DFT results

At the transition-state theory on HSE06-D3(BJ)//r2SCAN+rVV10 with a ωB97M-V cluster correction level, the etch step (*Ge)(*Si)SiCl2 + HCl(g) → (*Si)SiCl3 + *GeH (HCl breaking the Si-Ge back bond; once the site has reacted with 1 Cl2) on Si0.5Ge0.5(100) 2×1 with a single Cl bonded to each dimer atom (1.22 nm² cell) (remark: r2SCAN+rVV10 missed its lab check on barriers; a lower path may exist; includes the strain of a crowded layer; one random arrangement of the alloy) shows a log10 of the rate per vacant site in s⁻¹ for barrier crossing from the gas phase, 1 Torr and 25 °C of -30.0, a log10 of the rate per vacant site in s⁻¹ for barrier crossing from the gas phase, 1 Torr and 250 °C of -16.2, a log10 of the rate per vacant site in s⁻¹ for barrier crossing from the gas phase, 1 Torr and 600 °C of -8.7, a log10 of the unimolecular rate constant in s⁻¹ at 25 °C, adsorbed state to transition state of -23.6 and a log10 of the unimolecular rate constant in s⁻¹ at 250 °C, adsorbed state to transition state of -8.8.
According to transition-state theory on ωB97M-V//r2SCAN+rVV10, the etch step (*O)3SiF + HF(g) → (*O)2SiF2 + *OH (HF breaking the Si-O back bond, with a neighbouring group of the surface as the proton's relay) on hydroxylated (101) surface of α-cristobalite SiO2 with 4.9 single silanol groups nm⁻² (1.63 nm² cell) (remark: r2SCAN+rVV10 missed its lab check on barriers) has a log10 of the rate per vacant site in s⁻¹ for barrier crossing from the gas phase, 1 Torr and 25 °C of -21.0, a log10 of the rate per vacant site in s⁻¹ for barrier crossing from the gas phase, 1 Torr and 250 °C of -11.3, a log10 of the rate per vacant site in s⁻¹ for barrier crossing from the gas phase, 1 Torr and 600 °C of -6.2, a log10 of the unimolecular rate constant in s⁻¹ at 25 °C, adsorbed state to transition state of -20.2, a log10 of the unimolecular rate constant in s⁻¹ at 250 °C, adsorbed state to transition state of -6.6 and a log10 of the unimolecular rate constant in s⁻¹ at 600 °C, adsorbed state to transition state of 0.6.
At the transition-state theory on RPBE//r2SCAN+rVV10 level, the reaction O-Hf(NMe2)3* + H2O → O-Hf(NMe2)2(OH)* + HNMe2 (co-reactant's ligand exchange; following O-H* + Hf(NMe2)4 → O-Hf(NMe2)3* + HNMe2; the grafted Hf is bonded to two O of the surface) on monoclinic HfO2(-111) with hydroxyl coverages of 2.3 OH/nm² (terminal) and 2.3 OH/nm² (bridging) (1.31 nm² cell) (remark: r2SCAN+rVV10 missed its lab check on barriers; the barrier may be largely the molecule's release from another site) shows a log₁₀ of the rate of crossing the barrier from the gas, per free site, in s⁻¹, at p = 1 Torr and T = 300 °C of -3.7, a log₁₀ of the rate of crossing the barrier from the gas, per free site, in s⁻¹, at p = 1 Torr and T = 400 °C of -2.8, a log10 of the rate coefficient in s⁻¹ for crossing the barrier out of the adsorbed state at 100 °C of -2.7, a log10 of the rate coefficient in s⁻¹ for crossing the barrier out of the adsorbed state at 200 °C of 0.6, a log10 of the rate coefficient in s⁻¹ for crossing the barrier out of the adsorbed state at 300 °C of 2.8 and a log10 of the rate coefficient in s⁻¹ for crossing the barrier out of the adsorbed state at 400 °C of 4.4.
At the transition-state theory on HSE06-D3(BJ)//r2SCAN+rVV10 level, the etch step Cl2(g) → Cl (held as an anion, near the surface but with no covalent bond to it) + Cl (on the site's own Si and its neighbour Si), with the surface's Si-Si parted (the first reaction of Cl2 near the Si-Si back bond of (*Si)2(*SiCl)SiCl) on silicon (100)-(2×1) with a single chlorine on each dimer atom (1.18 nm² cell) (remark: r2SCAN+rVV10 missed its lab check on barriers; another bond may react more easily) shows a log10 of the rate per vacant site in s⁻¹ for barrier crossing from the gas phase, 1 Torr and 25 °C of -8.3, a log10 of the rate per vacant site in s⁻¹ for barrier crossing from the gas phase, 1 Torr and 250 °C of -3.7, a log10 of the rate per vacant site in s⁻¹ for barrier crossing from the gas phase, 1 Torr and 600 °C of -1.1, a log10 of the unimolecular rate constant in s⁻¹ at 25 °C, adsorbed state to transition state of -1.7 and a log10 of the unimolecular rate constant in s⁻¹ at 250 °C, adsorbed state to transition state of 4.0.
According to transition-state theory on RPBE//r2SCAN+rVV10, the reaction Ga(CH3)3(g) + NH2* → NH(Ga(CH3)2)* + CH4(g) (exchange with a surface group; the two bonds swap partners) at a surface Al atom on otherwise H-terminated AlN(0001) (H on three top atoms in four, a neighbouring Al bears H, 1.00 nm² cell) (remark: not checked against measurements; a lower path may exist; the surface rearranged as it relaxed) has a log₁₀ of the rate of crossing the barrier from the gas, per free site, in s⁻¹, at p = 1 Torr and T = 1100 °C of -5.8, a log₁₀ of the rate of crossing the barrier from the gas, per free site, in s⁻¹, at p = 1 Torr and T = 1350 °C of -4.7 and a log₁₀ of the rate of crossing the barrier from the gas, per free site, in s⁻¹, at p = 1 Torr and T = 1600 °C of -4.0.
According to transition-state theory on rev-vdW-DF2//r2SCAN+rVV10, the reaction NH3(g) + CH3* → NH2* + CH4(g) (exchange with a surface group; the molecule's H atom bonds to the surface group's C atom, and the rest of the molecule stays on the surface) at a surface Ga atom on +1.5% in-plane-strained GaN(0001) surface covered with H apart from the reacting site (H on three top atoms in four, a neighbouring Ga bears H, 1.08 nm² cell) (remark: not checked against measurements) has a log₁₀ of the rate of crossing the barrier from the gas, per free site, in s⁻¹, at p = 1 Torr and T = 700 °C of 3.3, a log₁₀ of the rate of crossing the barrier from the gas, per free site, in s⁻¹, at p = 1 Torr and T = 900 °C of 3.1, a log₁₀ of the rate of crossing the barrier from the gas, per free site, in s⁻¹, at p = 1 Torr and T = 1100 °C of 3.0, a log10 of the rate coefficient in s⁻¹ for crossing the barrier out of the adsorbed state at 700 °C of 6.2, a log10 of the rate coefficient in s⁻¹ for crossing the barrier out of the adsorbed state at 900 °C of 7.4 and a log10 of the rate coefficient in s⁻¹ for crossing the barrier out of the adsorbed state at 1100 °C of 8.2.
According to transition-state theory on ωB97M-V//r2SCAN+rVV10, the reaction N-SiCl3* + H → N-SiCl2* + HCl (ligand's removal by a hydrogen atom; following N-H* + SiCl4 → N-SiCl3* + HCl; the grafted Si is bonded to one NH of the surface) on β-Si3N4(0001) with 6.0 NH2 and 6.0 NH per nm² (1.50 nm² cell) (remark: not checked against measurements; a lower path may exist) has a log₁₀ of the rate of crossing the barrier from the gas, per free site, in s⁻¹, at p = 1 Torr and T = 100 °C of -7.0, a log₁₀ of the rate of crossing the barrier from the gas, per free site, in s⁻¹, at p = 1 Torr and T = 200 °C of -4.4, a log₁₀ of the rate of crossing the barrier from the gas, per free site, in s⁻¹, at p = 1 Torr and T = 300 °C of -2.7 and a log₁₀ of the rate of crossing the barrier from the gas, per free site, in s⁻¹, at p = 1 Torr and T = 400 °C of -1.4.
According to transition-state theory on rev-vdW-DF2//r2SCAN+rVV10, the etch step (*Ge)3GeF + HF(g) → (*Ge)2GeF2 + *GeH (HF breaking the Ge-Ge back bond) on H/Ge(111) at a coverage of one H on every top-layer Ge atom (1.25 nm² cell) (remark: r2SCAN+rVV10 missed its lab check on barriers) has a base-10 logarithm of the reaction rate in s⁻¹ per unoccupied site, starting from the gaseous reactant at 1 Torr and 25 °C of -21.0, a base-10 logarithm of the reaction rate in s⁻¹ per unoccupied site, starting from the gaseous reactant at 1 Torr and 250 °C of -10.8, a base-10 logarithm of the reaction rate in s⁻¹ per unoccupied site, starting from the gaseous reactant at 1 Torr and 600 °C of -5.2, a common logarithm of the rate coefficient in s⁻¹ for crossing the barrier from the adsorbed state at 25 °C of -18.0, a common logarithm of the rate coefficient in s⁻¹ for crossing the barrier from the adsorbed state at 250 °C of -5.0 and a common logarithm of the rate coefficient in s⁻¹ for crossing the barrier from the adsorbed state at 600 °C of 2.0.
According to transition-state theory on HSE06-D3(BJ)//r2SCAN+rVV10, the reaction Si2H6(g) → SiH3* + SiH3* (dissociative adsorption) at the two atoms of one dimer (bare Ge and bare Ge) on H-terminated Si0.75Ge0.25(001)-(2×1) apart from the reaction site, pseudomorphically strained to Si (−1.0%) (2.36 nm² cell) (remark: r2SCAN+rVV10 missed its lab check on barriers; one random arrangement of the alloy) has a log₁₀ of the rate of crossing the barrier from the gas, per free site, in s⁻¹, at p = 1 Torr and T = 400 °C of 3.2, a log₁₀ of the rate of crossing the barrier from the gas, per free site, in s⁻¹, at p = 1 Torr and T = 600 °C of 2.9, a log₁₀ of the rate of crossing the barrier from the gas, per free site, in s⁻¹, at p = 1 Torr and T = 800 °C of 2.7, a log₁₀ of the rate of crossing the barrier from the gas, per free site, in s⁻¹, at p = 1 Torr and T = 1000 °C of 2.6, a log10 of the rate coefficient in s⁻¹ for crossing the barrier out of the adsorbed state at 400 °C of 9.5 and a log10 of the rate coefficient in s⁻¹ for crossing the barrier out of the adsorbed state at 600 °C of 10.0.
At the transition-state theory on ωB97M-V//r2SCAN+rVV10 level, the reaction O-TiCl3* + H2O → O-TiCl2(OH)* + HCl (co-reactant's ligand exchange; following O-H* + TiCl4 → O-TiCl3* + HCl; the grafted Ti is bonded to one O and one OH of the surface) on hydroxylated anatase TiO2(001) surface with a terminal OH density of 4.7 nm⁻² (1.28 nm² cell) (remark: r2SCAN+rVV10 missed its lab check on barriers; a higher saddle may lie on the way; the barrier may be largely the molecule's release from another site) shows a log₁₀ of the rate of crossing the barrier from the gas, per free site, in s⁻¹, at p = 1 Torr and T = 200 °C of 1.4, a log₁₀ of the rate of crossing the barrier from the gas, per free site, in s⁻¹, at p = 1 Torr and T = 300 °C of 1.5, a log₁₀ of the rate of crossing the barrier from the gas, per free site, in s⁻¹, at p = 1 Torr and T = 400 °C of 1.6, a log10 of the rate coefficient in s⁻¹ for crossing the barrier out of the adsorbed state at 100 °C of -0.5, a log10 of the rate coefficient in s⁻¹ for crossing the barrier out of the adsorbed state at 200 °C of 2.2 and a log10 of the rate coefficient in s⁻¹ for crossing the barrier out of the adsorbed state at 300 °C of 3.9.
According to transition-state theory on HSE06-D3(BJ)//r2SCAN+rVV10, the reaction Ge2H6(g) → GeH3* + GeH3* (dissociative adsorption) at the two atoms of one dimer (bare Si and bare Si) on Si(001)-2×1 with H background coverage around the reaction site and one Sb atom just beneath that site (2.36 nm² cell) (remark: r2SCAN+rVV10 missed its lab check on barriers) has a log₁₀ of the rate of crossing the barrier from the gas, per free site, in s⁻¹, at p = 1 Torr and T = 400 °C of 1.4, a log₁₀ of the rate of crossing the barrier from the gas, per free site, in s⁻¹, at p = 1 Torr and T = 600 °C of 1.6, a log₁₀ of the rate of crossing the barrier from the gas, per free site, in s⁻¹, at p = 1 Torr and T = 800 °C of 1.8, a log₁₀ of the rate of crossing the barrier from the gas, per free site, in s⁻¹, at p = 1 Torr and T = 1000 °C of 2.0, a log10 of the rate coefficient in s⁻¹ for crossing the barrier out of the adsorbed state at 400 °C of 7.8 and a log10 of the rate coefficient in s⁻¹ for crossing the barrier out of the adsorbed state at 600 °C of 8.9.
According to transition-state theory on HSE06-D3(BJ)//r2SCAN+rVV10 with a ωB97M-V cluster correction, the reaction H2(g) + Cl* → H* + HCl(g) (exchange with a surface group; the two bonds swap partners) at a surface C atom on 4H-SiC(000-1) that is otherwise covered with H (a neighbouring C bears H, 0.98 nm² cell) (remark: not checked against measurements) has a log₁₀ of the rate of crossing the barrier from the gas, per free site, in s⁻¹, at p = 1 Torr and T = 1100 °C of -5.7, a log₁₀ of the rate of crossing the barrier from the gas, per free site, in s⁻¹, at p = 1 Torr and T = 1350 °C of -3.9 and a log₁₀ of the rate of crossing the barrier from the gas, per free site, in s⁻¹, at p = 1 Torr and T = 1600 °C of -2.5.
At the transition-state theory on RPBE//r2SCAN+rVV10 level, the ligand transfer F* + SiCl4 → Cl* + SiFCl3, which hands Cl to the added Al atom (originally bonded to 5 F) on α-AlF3(01-12) with one added AlF3 unit (1.92 nm² cell) (remark: r2SCAN+rVV10 missed its lab check on barriers; a higher saddle may lie on the way; the barrier may be largely the molecule's release from another site; the products lie above the transition state) shows a log10 of the rate per vacant site in s⁻¹ for barrier crossing from the gas phase, 1 Torr and 150 °C of -20.5, a log10 of the rate per vacant site in s⁻¹ for barrier crossing from the gas phase, 1 Torr and 250 °C of -16.3 and a log10 of the rate per vacant site in s⁻¹ for barrier crossing from the gas phase, 1 Torr and 350 °C of -13.4.